Simulation summary

Crystal	System	Functional	⁶⁹Ga nuclear quadrupole coupling eQV_zz/h [MHz]	Electric field gradient asymmetry parameter	Site spin magnetisation (Voronoi-cell integration) [electrons]	s-orbital spin population in the atom's PAW sphere [electrons]	p-projected spin magnetization within the atom's PAW sphere [electrons]	d-projected spin magnetization within the atom's PAW sphere [electrons]
GaN (gallium(III) nitride)	Ge replacing N, charge +2, spin 3/2, about C3v symmetry, nucleus: Ga with 3 N at 1.90 Å and 1 Ge at 2.41 Å, 2.41 Å from the atom with the most spin	HSE06	58.4	0.00	0.111	-0.008	0.051	0.030